With ωB97M-V//ωB97X-D3(BJ), we obtain for the gas-phase dissociative electron attachment e⁻ + SnMe3(dmp) → SnMe3 + dmp⁻ (dmp: 3-dimethylaminopropyl) (remark: not checked against measurements) a minimum energy thermochemically required for the reaction at 0 K of 2.91 eV.
With rev-vdW-DF2, we obtain for *CHCHCHCHCHO + *O → *CCHCHCHCHO + *OH on Ni(111) (remark: not checked against measurements) a ΔE of reaction with adsorbates at infinite separation of 0.19 eV.
With PBEsol ΔSCF on r2SCAN+rVV10 geometries, we obtain for a Cl atom (in AlCl3; bonded to Al; one of 6 alike) of reacted Al2Cl6 (split into 2 × AlCl3 (on O)) on OH-terminated α-cristobalite SiO₂(101) bearing 4.9 single Si–OH groups per square nanometer (adsorption density 0.61 nm⁻²) (remark: its lab check passed, but had no case like this; other products may be lower) a Cl 2p3/2 core-electron binding energy (CEBE) from the adsorbate-free substrate's vacuum level on a scale anchored to one measured line of 204.78 eV.
With DFT (PBEsol), we obtain for zb-Al₀.₆₇Sc₀.₃₃N:B with B on 16.7% of cation sites (fully relaxed Al₂₄Sc₁₆B₈N₄₈ supercell, one special quasi-random structure) (remark: not checked against measurements) an a of 4.456 Å.
Calculations on a surface Mg atom (bonded to 5 O, and to N of the adsorbate; 0.2 Å above the adsorbate-free surface's top heavy atom; one of 3 alike) beside intact adsorbed Ti(NMe2)4 on bare, unpassivated (100) MgO (adsorption density 0.71 nm⁻²) with PBEsol ΔSCF on r2SCAN+rVV10 geometries (remark: its lab check passed, but had no case like this; its calibration, in a metal, may not carry over) yield a Mg 2p3/2 core-electron binding energy (CEBE) from the adsorbate-free substrate's vacuum level on a scale anchored to one measured line of 53.35 eV.
With r2SCAN+rVV10, we obtain for polar o-HfO₂ with 12.5% of the cations replaced by Lu and 3.12% of the O sites left vacant as compensation (fully relaxed Hf₂₈Lu₄O₆₂ supercell, one special quasi-random structure) an average clamped static dielectric constant of 21.9, a static dielectric tensor component ε_11 at fixed strain, with 1 along the long axis a of 18.9, a low-frequency dielectric constant along [010], clamped cell of 21.9 and an ε_c at fixed strain (static, polar axis) of 25.1.
Calculations on an isolated pair of neutral I and Hg atoms (lowest electronic state found, head-on collision, by centre-of-mass energy) with scalar-relativistic LDA (remark: not checked against measurements) yield an apsis of the collision at 1000 eV of 0.778 Å and an apsis of the collision at 3000 eV of 0.572 Å.
Calculations on the reaction O-[C3H9Si]* + Hf(NMe2)4 → O-Hf(NMe2)3* + [C3H9Si]NMe2 (Hf(NMe2)4 = tetrakis(dimethylamido)hafnium) at a full inhibitor layer of (dimethylamino)trimethylsilane (bound by SiMe3(NMe2) + H* → SiC3H9* + C2H7N; 3.4 per nm²), less one molecule per cell, on amorphous InGaZnO₄ with 6.9 OH/nm² (surface cell area 1.16 nm², p = 10 Pa) with transition-state theory on optB88-vdW//r2SCAN+rVV10 (remark: not checked against measurements; one patch of a glass that a learned potential made; the slab has a lower form; with estimated vibrations) yield a decadic logarithm of the rate coefficient in s⁻¹ for reaction out of the adsorbed state at 250 °C of -16.2.